Sn5Ca3GeP6 (Cm); rev-vdW-DF2; R(589 nm) 46.86 %; 589 nm refractive index 4.835; Im(ñ) at 589 nm 1.532; 193 nm refractive index 0.607; Im(ñ) at 193 nm 2.006
Cd2Si (Fm-3m); MS-PBEl; R(589 nm) 56.94 %; Im(ñ) at 589 nm 3.458; Im(ñ) at 193 nm 1.961
V2MnNi3Ga2 (Pn-3m); DFT-PBEsol; R(589 nm) 55.97 %; 589 nm refractive index 4.413; Im(ñ) at 589 nm 3.285; 193 nm refractive index 1.634; Im(ñ) at 193 nm 1.911
V2W2S5Te3 (Pm); r²SCAN-L; R(589 nm) 40.32 %; 589 nm refractive index 3.769; Im(ñ) at 589 nm 1.586; 193 nm refractive index 1.536; Im(ñ) at 193 nm 1.756
InMgPt4La4 (P4/m); DFT-r2SCAN; R(589 nm) 46.64 %; 589 nm refractive index 2.317; Im(ñ) at 589 nm 2.523; 193 nm refractive index 1.272; Im(ñ) at 193 nm 2.147
Cu2HgGeTe3S (Cm); DFT-PBEsol; R(589 nm) 33.81 %; 589 nm refractive index 3.251; Im(ñ) at 589 nm 1.256; 193 nm refractive index 1.486; Im(ñ) at 193 nm 2.094
orthorhombic molybdenum digermanide; DFT-PBEsol; R(589 nm) 49.28 %; 589 nm refractive index 5.288; Im(ñ) at 589 nm 1.470; 193 nm refractive index 1.669; Im(ñ) at 193 nm 3.252
Al3CuIn3Ge2 (P-62m); DFT-r2SCAN; R(589 nm) 79.70 %; 589 nm refractive index 2.794; Im(ñ) at 589 nm 6.377; 193 nm refractive index 0.330; Im(ñ) at 193 nm 2.233
ordered SnSe0.5Te0.5 (I41/amd); v2-sregTM; R(589 nm) 69.56 %; 589 nm refractive index 4.051; Im(ñ) at 589 nm 5.266; 193 nm refractive index 1.310; Im(ñ) at 193 nm 1.954
tetragonal AlPt3 (P4/mbm); DFT-r2SCAN; R(589 nm) 58.88 %; 589 nm refractive index 4.259; Im(ñ) at 589 nm 3.711; 193 nm refractive index 1.802; Im(ñ) at 193 nm 1.651
Co16Ir4Al3Ti (P-43m); DFT-r2SCAN (remark: doubtful); R(589 nm) 59.95 %; 589 nm refractive index 3.262; Im(ñ) at 589 nm 3.797; 193 nm refractive index 1.366; Im(ñ) at 193 nm 1.662
tetragonal perovskite TiSnO3; G0W0+BSE; R(589 nm) 17.48 %; 589 nm refractive index 2.437
Y3AlN (Pm-3m); DFT-r2SCAN; R(589 nm) 55.09 %; 589 nm refractive index 3.466; Im(ñ) at 589 nm 3.305; 193 nm refractive index 1.155; Im(ñ) at 193 nm 1.629
Sc2As (P4/nmm); DFT-PBEsol; R(589 nm) 39.83 %; 589 nm refractive index 3.062; Im(ñ) at 589 nm 1.964; 193 nm refractive index 1.640; Im(ñ) at 193 nm 2.240
Al2Ti2Ag3Co (C222); DFT-r2SCAN; R(589 nm) 52.91 %; 589 nm refractive index 3.039; Im(ñ) at 589 nm 3.083; 193 nm refractive index 1.386; Im(ñ) at 193 nm 2.221
NbO2I (Pnma); rev-vdW-DF2; R(589 nm) 25.73 %; 589 nm refractive index 2.981; Im(ñ) at 589 nm 0.454; 193 nm refractive index 1.679; Im(ñ) at 193 nm 1.312